HSE06 predicts that Ga2GeO5 (space group Cmcm, no. 63) has a mean atomic volume of 10.7 Å³ per atom.
rMS-RPBEl gives TiPtHg (space group P4/nmm, no. 129) a mean atomic volume of 17.6 Å³ per atom.
LDA predicts that ordered Mg0.5Zn0.5O (space group P-4m2, no. 115) has a mean atomic volume of 11.5 Å³ per atom.
r2SCAN gives MnCo2Al (space group Fm-3m, no. 225) a mean atomic volume of 11.3 Å³ per atom.